1. orthorhombic distrontium silicide, at a temperature of 300 K: r2SCAN meta-GGA Λ_median of heat-carrying phonons 16 nm, median group velocity v_g of the heat carriers 1.9 km s⁻¹, τ_median of heat-conducting phonons 7.8 ps
2. B2 Ca2 Mg1 O6 (C2/m), at a temperature of 300 K: r2SCAN meta-GGA Λ_median of heat-carrying phonons 6.3 nm, median group velocity v_g of the heat carriers 4.0 km s⁻¹, τ_median of heat-conducting phonons 1.4 ps
3. Al1 La1 Se2 (Pm), at a temperature of 300 K: r2SCAN meta-GGA Λ_median of heat-carrying phonons 29 nm, median group velocity v_g of the heat carriers 2.3 km s⁻¹, τ_median of heat-conducting phonons 12 ps
4. Mo3 S6 Se2 W1 (P-6m2), at a temperature of 300 K: r2SCAN+rVV10 Λ_median of heat-carrying phonons 210 nm, median group velocity v_g of the heat carriers 3.2 km s⁻¹, τ_median of heat-conducting phonons 46 ps
5. HfO2 (Pbca), at 600 K: r2SCAN meta-GGA Λ_median of heat-carrying phonons 16 nm, median group velocity v_g of the heat carriers 2.9 km s⁻¹, τ_median of heat-conducting phonons 5.2 ps
6. BeP2O6 (P21/c), at 600 K: r2SCAN meta-GGA Λ_median of heat-carrying phonons 1.9 nm, median group velocity v_g of the heat carriers 2.7 km s⁻¹, τ_median of heat-conducting phonons 0.81 ps
7. Fe1 Ga1 O4 Zn1 (Imma), at a temperature of 300 K: r2SCAN+U Λ_median of heat-carrying phonons 170 nm, median group velocity v_g of the heat carriers 3.6 km s⁻¹, τ_median of heat-conducting phonons 33 ps
8. LiFe(PO4)(OH) (P-1), at 600 K: r2SCAN+U Λ_median of heat-carrying phonons 12 nm, median group velocity v_g of the heat carriers 3.8 km s⁻¹, τ_median of heat-conducting phonons 3.0 ps
9. Ca2 S1 Se1 (P4/mmm), at a temperature of 600 K: r2SCAN meta-GGA Λ_median of heat-carrying phonons 16 nm, median group velocity v_g of the heat carriers 2.9 km s⁻¹, τ_median of heat-conducting phonons 6.3 ps
10. Al1 Cu1 S1 Se1 (Cc), at a temperature of 600 K: r2SCAN meta-GGA Λ_median of heat-carrying phonons 71 nm, median group velocity v_g of the heat carriers 2.6 km s⁻¹, τ_median of heat-conducting phonons 24 ps
11. Ba1 O6 Pd1 Se2 (C2/c), at a temperature of 300 K: r2SCAN meta-GGA Λ_median of heat-carrying phonons 7.6 nm, median group velocity v_g of the heat carriers 1.8 km s⁻¹, τ_median of heat-conducting phonons 4.1 ps
12. Al1 In1 Mn1 S4 (I-4), at a temperature of 600 K: r2SCAN meta-GGA Λ_median of heat-carrying phonons 59 nm, median group velocity v_g of the heat carriers 2.4 km s⁻¹, τ_median of heat-conducting phonons 23 ps
13. beryllium diphosphide (BeP2) (C2/c), at a temperature of 300 K: r2SCAN meta-GGA Λ_median of heat-carrying phonons 370 nm, median group velocity v_g of the heat carriers 4.7 km s⁻¹, τ_median of heat-conducting phonons 72 ps
14. I12 Mn1 Tb7 (R-3), at a temperature of 300 K: r2SCAN+rVV10 Λ_median of heat-carrying phonons 24 nm, median group velocity v_g of the heat carriers 1.4 km s⁻¹, τ_median of heat-conducting phonons 17 ps
15. NaBe4SbO7 (P63mc), at 300 K: r2SCAN meta-GGA Λ_median of heat-carrying phonons 130 nm, median group velocity v_g of the heat carriers 4.7 km s⁻¹, τ_median of heat-conducting phonons 20 ps
16. AgCd2InS4 (Cm), at 300 K: r2SCAN+rVV10 Λ_median of heat-carrying phonons 6.6 nm, median group velocity v_g of the heat carriers 1.4 km s⁻¹, τ_median of heat-conducting phonons 5.2 ps
17. Ag1 Cr1 O8 P2 (P-1), at a temperature of 600 K: r2SCAN+U Λ_median of heat-carrying phonons 7.2 nm, median group velocity v_g of the heat carriers 2.8 km s⁻¹, τ_median of heat-conducting phonons 3.2 ps
18. ferric selenite (Fe2(SeO3)3) (P63/m), at a temperature of 600 K: r2SCAN+U Λ_median of heat-carrying phonons 12 nm, median group velocity v_g of the heat carriers 2.3 km s⁻¹, τ_median of heat-conducting phonons 5.6 ps
19. N2 S1 Th2 (P-3m1), at a temperature of 600 K: r2SCAN meta-GGA Λ_median of heat-carrying phonons 33 nm, median group velocity v_g of the heat carriers 2.3 km s⁻¹, τ_median of heat-conducting phonons 15 ps
20. zinc-blende beryllium polonide, at a temperature of 300 K: r2SCAN meta-GGA Λ_median of heat-carrying phonons 150 nm, median group velocity v_g of the heat carriers 1.8 km s⁻¹, τ_median of heat-conducting phonons 96 ps
21. Ba2 Mg2 P3 (C2/m), at a temperature of 300 K: r2SCAN+rVV10 Λ_median of heat-carrying phonons 58 nm, median group velocity v_g of the heat carriers 2.6 km s⁻¹, τ_median of heat-conducting phonons 22 ps
22. Ba4 O10 Pt1 Ti2 (Cmce), at a temperature of 300 K: r2SCAN meta-GGA Λ_median of heat-carrying phonons 13 nm, median group velocity v_g of the heat carriers 2.3 km s⁻¹, τ_median of heat-conducting phonons 5.4 ps
23. potassium arsenite (KAsO2) (Pbcm), at a temperature of 300 K: r2SCAN meta-GGA Λ_median of heat-carrying phonons 9.2 nm, median group velocity v_g of the heat carriers 2.3 km s⁻¹, τ_median of heat-conducting phonons 4.1 ps
24. AgInS2 (Pna21), at 300 K: r2SCAN meta-GGA Λ_median of heat-carrying phonons 31 nm, median group velocity v_g of the heat carriers 1.5 km s⁻¹, τ_median of heat-conducting phonons 20 ps
25. Al1 S3 Te1 (P21/c), at a temperature of 300 K: r2SCAN+rVV10 Λ_median of heat-carrying phonons 7.6 nm, median group velocity v_g of the heat carriers 1.7 km s⁻¹, τ_median of heat-conducting phonons 5.5 ps
26. lutetium oxybromide (LuOBr) (P4/nmm), at a temperature of 600 K: r2SCAN+rVV10 Λ_median of heat-carrying phonons 2.9 nm, median group velocity v_g of the heat carriers 2.3 km s⁻¹, τ_median of heat-conducting phonons 1.8 ps
27. SrCuCrS3 (Cmcm), at 300 K: r2SCAN meta-GGA Λ_median of heat-carrying phonons 19 nm, median group velocity v_g of the heat carriers 2.7 km s⁻¹, τ_median of heat-conducting phonons 7.4 ps
28. calcium bismuthide (Ca3Bi2) (P-3m1), at a temperature of 300 K: r2SCAN+rVV10 Λ_median of heat-carrying phonons 31 nm, median group velocity v_g of the heat carriers 2.1 km s⁻¹, τ_median of heat-conducting phonons 14 ps
29. Hg1 S2 Zn1 (Pna21), at a temperature of 300 K: r2SCAN meta-GGA Λ_median of heat-carrying phonons 29 nm, median group velocity v_g of the heat carriers 1.6 km s⁻¹, τ_median of heat-conducting phonons 20 ps
30. HgBeSe2 (I-42d), at 300 K: r2SCAN meta-GGA Λ_median of heat-carrying phonons 64 nm, median group velocity v_g of the heat carriers 1.7 km s⁻¹, τ_median of heat-conducting phonons 25 ps
31. lithium niobite (LiNbO2) (R3m), at a temperature of 600 K: r2SCAN meta-GGA Λ_median of heat-carrying phonons 11 nm, median group velocity v_g of the heat carriers 5.0 km s⁻¹, τ_median of heat-conducting phonons 2.0 ps
32. β-gallium(II) sulfide, at a temperature of 300 K: r2SCAN+rVV10 Λ_median of heat-carrying phonons 140 nm, median group velocity v_g of the heat carriers 2.6 km s⁻¹, τ_median of heat-conducting phonons 41 ps